DFT results

## WNi$_{3}$ [P6$_{3}$/mmc, hexagonal]
SevenNet-0 (machine-learned potential) results
formation energy: -0.2 eV/atom

## PtPd$_{14}$Bi [Amm2, orthorhombic], point defect Pt$_\text{Pd}^{0}$ (site 2 of 7), 32-atom cell
r2SCAN+SOC results
average DOS within approximately ±0.4 eV of the Fermi level: 1.398 states/eV per atom

## PtAgCu$_{6}$ [P4/mmm, tetragonal], point defect V$_\text{Ag}^{0}$, 32-atom cell, from the pure elements
PBEsol results
E$_{f}$: 1.5 eV

## Nb$_{5}$CrMn$_{4}$ [P4/mmm, tetragonal], (110) slab, 8.6 Å film
PBEsol results
magnetic moment per atom: 0.3 μ_B/atom

## orthorhombic TlO4Cl [Pnma], (001) surface, 3.7 Å film
LDA results
conduction band minimum below the vacuum level: 3.2 eV

## Cu$_{2}$ZnSnSe$_{4}$ [I$\bar{4}$2m, tetragonal], point defect Rh$_\text{Cu}$, 25% Rh
r2SCAN results
a: 5.740 Å
length of lattice vector c: 11.41 Å
doped-site bond distance d$_{avg}$, averaged over the 4 nearest neighbours: 2.471 Å
ΔV/V (per-atom volumes): 1.699 %

## Au$_{2}$AgZn$_{4}$ [R$\bar{3}$m, rhombohedral]
HSE06 results
remark: doubtful: it includes the strain energy of another functional's geometry
formation energy: -0.2 eV/atom

## InGaAl4As6 [P3m1], neutral As-on-Ga antisite, 48-atom cell
r2SCAN results
mean outward displacement of first-shell atoms from the defect site: 0.124 Å
largest displacement of a host atom: 0.125 Å

## HfTiSe4 [Pc]
SevenNet-l3i5+D3(BJ) (machine-learned potential) results
formation energy: -1.1 eV/atom

## MnAu$_{8}$Cu$_{2}$ [C2/m, monoclinic], (001) slab, 12.1 Å film
HSE06 results
average DOS within approximately ±0.2 eV of the Fermi level: 0.238 states/eV per atom
spin polarisation near the Fermi level: -4.48 %

## Pd6CdGa [P-6m2]
PBEsol results
V/N: 15 Å^3/atom

## Nb$_{5}$In [P4/mmm, tetragonal], (110) slab, 9.6 Å film
r2SCAN results
average nearest-neighbor distance: 2.755 Å
distance between the top and bottom atomic planes of the slab: 8.141 Å
minimum nearest-neighbour distance: 2.642 Å

## BaAsF [Cmcm, orthorhombic], (001) slab, 10.8 Å film
PBEsol results
remark: doubtful
electron work function: 2.9 eV

## BaInP [Pnma], Sb substituting for P, 1 in 8
r2SCAN results
a: 7.809 Å
unit-cell parameter b: 5.058 Å
length of lattice vector c: 9.500 Å
doped-site bond distance d$_{avg}$, averaged over the 2 nearest neighbours: 2.878 Å
ΔV/V (per-atom volumes): 2.684 %

## Au$_{8}$Sb [I4/mmm, tetragonal], (100) slab, 8.9 Å film
r2SCAN results
electron work function: 4.9 eV

## CoAgCu$_{2}$ [R3m, rhombohedral]
r2SCAN results
magnetic moment per atom: 0.5 μ_B/atom